Computed values

* N on Si's site with added H near the interface of pseudomorphic Si0.75Ge0.25 on Si(001), 7.2 Å from interface 1 on the Si side: r²SCAN (remark: one site in one model; not checked against measurements) binding energy (positive if bound) relative to a free H atom (charge 0 before and after) 2.92 eV, binding energy (positive if bound) relative to a free H atom (Fermi level at the VBM of Si0.75Ge0.25) 2.92 eV, binding energy (positive if bound) relative to a free H atom (Fermi level at mid-gap of Si0.75Ge0.25) 2.92 eV, binding energy (positive if bound) relative to a free H atom (Fermi level at the CBM of Si0.75Ge0.25) 2.76 eV
* (V_O + H) near the interface of amorphous SiO2 with overlying monoclinic HfO2(001), at a depth of 0.8 Å in monoclinic HfO2 from interface 2: r²SCAN (remark: one site in one model; the defect moves or rebonds away from this site; not checked against measurements) binding energy (positive if bound) relative to a free H atom (charge +1 before and after) 3.76 eV, binding energy (positive if bound) relative to a free H atom (Fermi level at mid-gap of monoclinic HfO2) 2.33 eV
* substitutional N on the Si site with added H near the Si2N2O/Si(001) interface, 3.9 Å from interface 1 on the Si side: HISS (remark: one site in one model; includes a wider rearrangement of the stack; not checked against measurements) binding energy (positive if bound) relative to a free H atom (charge 0 before and after) 4.01 eV, binding energy (positive if bound) relative to a free H atom (Fermi level at the CBM of Si) 3.70 eV
* dangling bond on a Ga atom bonded to three N, with H added, near the interface of Si3N4 on the polar orientations of Al0.25Ga0.75N, interface 1: metal-face Al0.25Ga0.75N(0001)/Si3N4, 0.6 Å into Al0.25Ga0.75N: HISS (remark: one site in one model; a lower structure may be missing; a form with H as a separate proton is probably lower; not checked against measurements) binding energy (positive if bound) relative to a free H atom (charge 0 before and after) 3.57 eV, binding energy (positive if bound) relative to a free H atom (Fermi level at the VBM of Al0.25Ga0.75N) 0.20 eV
* C on Si's site with added H near the interface of SiO2 on the polar faces of 4H-SiC, 3.8 Å into the 4H-SiC from interface 2, the C face, (000-1), of 4H-SiC against SiO2: HSE06 (remark: one site in one model; its depth differs with its charge; the passivant doesn't stay bonded at the defect; not checked against measurements) binding energy (positive if bound) relative to a free H atom (charge +1 before and after) 3.61 eV
* F on N's site with added H near the interface of Si3N4 on the polar faces of GaN, Ga-face GaN(0001)/Si3N4, interface no. 1, 1.2 Å on the GaN side: HSE06 (remark: one site in one model; includes a wider rearrangement of the stack; its rebonding leaves an atom further out short of a bond; not checked against measurements) binding energy (positive if bound) relative to a free H atom (charge 0 before and after) 0.72 eV
* oxygen vacancy with added hydrogen near the interface between GeO2 and (001) germanium, within non-crystalline GeO2, 0.4 Å from interface no. 1: HISS (remark: one site in one model; the passivant doesn't stay bonded at the defect; not checked against measurements) binding energy (positive if bound) relative to a free H atom (charge +2 before and after) 1.83 eV, binding energy (positive if bound) relative to a free H atom (charge 0 before and after) 2.11 eV, binding energy (positive if bound) relative to a free H atom (charge -1 before and after) 3.13 eV, binding energy (positive if bound) relative to a free H atom (Fermi level at the CBM of Ge) 2.67 eV
* oxygen vacancy with incorporated hydrogen near the interface between amorphous HfO2 and the amorphous InGaZnO4 beneath it, within non-crystalline InGaZnO4, 6.3 Å from interface no. 1: HISS (remark: one site in one model; a nearby site is lower; a lower state of another sort isn't counted; a lower structure may be missing; the passivant doesn't stay bonded at the defect; includes a wider rearrangement of the stack; its depth differs with its charge; not checked against measurements) binding energy (positive if bound) relative to a free H atom (charge +2 before and after) 2.59 eV, binding energy (positive if bound) relative to a free H atom (Fermi level at the VBM of amorphous InGaZnO4) 6.09 eV, binding energy (positive if bound) relative to a free H atom (Fermi level at mid-gap of amorphous InGaZnO4) 4.31 eV
* N vacancy plus H close to the interface between Al2O3 and the (0001) face of GaN, N-face GaN(000-1)/Al2O3, interface no. 2, 0.9 Å on the GaN side: r²SCAN (remark: one site in one model; the passivant doesn't stay bonded at the defect; an unsure charge correction; not checked against measurements) binding energy (positive if bound) relative to a free H atom (charge +2 before and after) 3.61 eV
* C_O + H near the interface of amorphous HfO2 on amorphous In3GaZn2O8, within non-crystalline In3GaZn2O8, 2.5 Å from interface no. 1: HSE06 (remark: one site in one model; not checked against measurements) binding energy (positive if bound) relative to a free H atom (charge -1 before and after) 4.18 eV
* an N vacancy with added H near the interface of Al2SiO5 on GaN(0001), 1.5 Å into the GaN from interface 1, the Ga face, (0001), of GaN against Al2SiO5: r²SCAN (remark: one site in one model; the passivant doesn't stay bonded at the defect; not checked against measurements) binding energy (positive if bound) relative to a free H atom (charge 0 before and after) 2.79 eV
* oxygen vacancy with added hydrogen near the interface between Al2O3 and (001) germanium, 0.4 Å into the amorphous Al2O3 from interface 1, the upper (001) face of germanium against Al2O3: HISS (remark: one site in one model; includes a wider rearrangement of the stack; the carrier is trapped on other atoms nearby; its rebonding leaves an atom further out short of a bond; not checked against measurements) binding energy (positive if bound) relative to a free H atom (charge -1 before and after) 3.92 eV
* H-decorated V_N near the interface between SiO2 and the polar GaN surfaces, N-face GaN(000-1)/SiO2, interface no. 2, 5.9 Å on the GaN side: HSE06 (remark: one site in one model; not checked against measurements) binding energy (positive if bound) relative to a free H atom (charge +1 before and after) 1.20 eV, binding energy (positive if bound) relative to a free H atom (charge 0 before and after) 2.25 eV, binding energy (positive if bound) relative to a free H atom (Fermi level at the CBM of GaN) 2.15 eV
* near-interface V_O–H defect in the a-Al2O3/β-Ga2O3(-201) stack, 6.0 Å inside β-phase Ga2O3 from interface #1: HISS (remark: one site in one model; the passivant doesn't stay bonded at the defect; its depth differs with its charge; not checked against measurements) binding energy (positive if bound) relative to a free H atom (Fermi level at the VBM of β-Ga2O3) 5.56 eV, binding energy (positive if bound) relative to a free H atom (Fermi level at mid-gap of β-Ga2O3) 2.88 eV
* C in place of O with additional H near the interface of amorphous SiO2 atop amorphous InGaZnO4 in model 2, within non-crystalline SiO2, 1.7 Å from interface no. 1: HSE06 (remark: one site in one model; includes a wider rearrangement of the stack; an unsure charge correction; the passivant doesn't stay bonded at the defect; not checked against measurements) binding energy (positive if bound) relative to a free H atom (charge +4 before and after) 2.75 eV, binding energy (positive if bound) relative to a free H atom (charge +3 before and after) 2.73 eV
* C_O + H near the interface of amorphous HfO2 on amorphous InGa3Zn2O8, within non-crystalline HfO2, 0.1 Å from interface no. 1: r²SCAN (remark: one site in one model; includes a wider rearrangement of the stack; its depth differs with its charge; the passivant doesn't stay bonded at the defect; not checked against measurements) binding energy (positive if bound) relative to a free H atom (charge +3 before and after) 3.27 eV
* oxygen vacancy with incorporated hydrogen near the interface between amorphous ZrO2 and the amorphous Al2O3 beneath it, within non-crystalline Al2O3, 0.9 Å from interface no. 1: HISS (remark: one site in one model; includes a wider rearrangement of the stack; a lower structure may be missing; the passivant doesn't stay bonded at the defect; a nearby site is lower; a lower state of another sort isn't counted; its depth differs with its charge; not checked against measurements) binding energy (positive if bound) relative to a free H atom (Fermi level at the VBM of amorphous ZrO2) 5.51 eV, binding energy (positive if bound) relative to a free H atom (Fermi level at mid-gap of amorphous ZrO2) 2.58 eV
* N_O + H near the interface of amorphous Al2O3 on amorphous In3GaZn2O8, within non-crystalline In3GaZn2O8, 0.1 Å from interface no. 1: HISS (remark: one site in one model; includes a wider rearrangement of the stack; its depth differs with its charge; the passivant doesn't stay bonded at the defect; not checked against measurements) binding energy (positive if bound) relative to a free H atom (charge +5 before and after) 3.84 eV
* N dangling bond (backed by two Si) with added H near the interface of SiO2 on Si3N4 (model 2), within non-crystalline Si3N4, 5.1 Å from interface no. 1: HSE06 (remark: one site in one model; a lower structure may be missing; not checked against measurements) binding energy (positive if bound) relative to a free H atom (charge 0 before and after) 4.90 eV, binding energy (positive if bound) relative to a free H atom (Fermi level at the VBM of amorphous Si3N4) 4.62 eV, binding energy (positive if bound) relative to a free H atom (Fermi level at mid-gap of amorphous Si3N4) 3.77 eV, binding energy (positive if bound) relative to a free H atom (Fermi level at the CBM of amorphous Si3N4) 1.55 eV
* oxygen vacancy with incorporated hydrogen near the interface between amorphous HfO2 and the amorphous Al2O3 beneath it, within non-crystalline HfO2, 1.9 Å from interface no. 1: r²SCAN (remark: one site in one model; the defect moves or rebonds away from this site; a lower structure may be missing; the passivant doesn't stay bonded at the defect; a nearby site is lower; a lower state of another sort isn't counted; includes a wider rearrangement of the stack; not checked against measurements) binding energy (positive if bound) relative to a free H atom (Fermi level at the VBM of amorphous HfO2) 3.15 eV
* Ti_Al + H near the interface of amorphous Al2O3 on amorphous InGaZnO4, within non-crystalline Al2O3, 1.3 Å from interface no. 1: HSE06 (remark: one site in one model; not checked against measurements) binding energy (positive if bound) relative to a free H atom (charge 0 before and after) 1.16 eV
* •N≡Ga3 dangling bond with an added H, near the interface of HfO2 on GaN(0001), N-face GaN(000-1)/HfO2, interface no. 2, 1.3 Å on the GaN side: HISS (remark: one site in one model; a lower structure may be missing; not checked against measurements) binding energy (positive if bound) relative to a free H atom (charge 0 before and after) 4.63 eV, binding energy (positive if bound) relative to a free H atom (Fermi level at the VBM of GaN) 4.63 eV, binding energy (positive if bound) relative to a free H atom (Fermi level at mid-gap of GaN) 4.24 eV, binding energy (positive if bound) relative to a free H atom (Fermi level at the CBM of GaN) 2.21 eV
* near-interface O dangling-bond defect (O bonded to two Al) with additional H in a-Al2O3/monolayer WSe2, within non-crystalline Al2O3, 1.3 Å from interface no. 1: r2SCAN+rVV10 (remark: one site in one model; the defect moves or rebonds away from this site; a lower structure may be missing; not checked against measurements) binding energy (positive if bound) relative to a free H atom (Fermi level at the VBM of monolayer WSe2) 3.49 eV, binding energy (positive if bound) relative to a free H atom (Fermi level at mid-gap of monolayer WSe2) 2.79 eV, binding energy (positive if bound) relative to a free H atom (Fermi level at the CBM of monolayer WSe2) 2.08 eV
* Si on Ga's site with added H near the interface of amorphous SiO2 on β-Ga2O3(-201), 2.5 Å inside β-phase Ga2O3 from interface #1: HSE06 (remark: one site in one model; its depth differs with its charge; not checked against measurements) binding energy (positive if bound) relative to a free H atom (Fermi level at the VBM of β-Ga2O3) 5.64 eV, binding energy (positive if bound) relative to a free H atom (Fermi level at mid-gap of β-Ga2O3) 3.54 eV, binding energy (positive if bound) relative to a free H atom (Fermi level at the CBM of β-Ga2O3) 1.44 eV